At the WC level, MoVN2 in P4/mmm shows a N(E) within ~0.2 eV of EF of 0.804 states/eV per atom and an average vF of 3.890 10⁵ m/s.

According to r2SCAN, the Pd-In compound PdIn in Pm-3m (at p = 3 GPa) has a N(E) within ~0.2 eV of EF of 0.304 states/eV per atom and an average vF of 11.30 10⁵ m/s.

According to WC, rock-salt tantalum monocarbide has a N(E) within ~0.2 eV of EF of 0.310 states/eV per atom, an average vF of 9.762 10⁵ m/s, a modulus of rigidity (Hill average) of 223.5 GPa, an isotropic Young's modulus in the Voigt–Reuss–Hill (VRH) scheme of 550.1 GPa, an elastic stiffness constant C11 of 752.4 GPa and an elastic stiffness constant C12 of 135.0 GPa. In the lab, TaC (Fm-3m) shows a shear modulus of 220 GPa (B1, 300 K), a Young's modulus of 538 GPa (polycrystal, 298 K, C/Ta 0.994, adjusted to zero porosity), a C11 of 595 GPa (B1, single crystal, ultrasonics) and a C12 of 150 GPa (B1, single crystal, neutron data).

According to rSCAN, the Fe-Co-Ni compound Fe2Co2Ni in I4mm has a N(E) within ~0.2 eV of EF of 0.695 states/eV per atom, a spin polarization near the Fermi level of -63.95 % and a maximum spin magnetic moment on a single atom of 2.681 Bohr magnetons.